{"compound": "monoclinic HfO2", "space_group": "P21/c", "system": "S on O's site next to W on Hf's site, in its lowest form at each charge", "method": "DD-r2SCAN", "remark": "not checked against measurements", "relaxation volume ΔV_rel of the +1 charge state, Fermi energy at the valence band edge [Å3]": 9.4, "trace of the relaxation volume tensor for q = +1, EF at the CBM [Å3]": 10.6}